BEEF-vdW run on scandium zirconium nitride Sc4ZrN4 in No. 87, neutral Zr vacancy, cell size N_atoms = 36 finished: density of states within about 0.4 eV of the Fermi level = 0.361 states/eV per atom
PBEsol run on V3Mo2Pd in P4/mmm, Nb substituting for V (next to 4 Mo, 4 Pd and 6 V), 1 in 12 finished: density of states within about 0.4 eV of the Fermi level = 0.946 states/eV per atom
LDA run on intermetallic Y3CuAl3 in No. 2, Ga dopant on an Al site (next to 2 Al), substitution level 1/12 finished: density of states within about 0.4 eV of the Fermi level = 0.868 states/eV per atom
PBEsol run on Ba2TaNbO6 in Fm-3m finished: density of states within about 0.4 eV of the Fermi level = 0.254 states/eV per atom, shear modulus (Hill average) = 99.56 GPa, Young's modulus (Hill average) = 253.6 GPa, elastic constant C11 = 356.9 GPa, elastic constant C12 = 101.2 GPa, elastic constant C44 = 84.15 GPa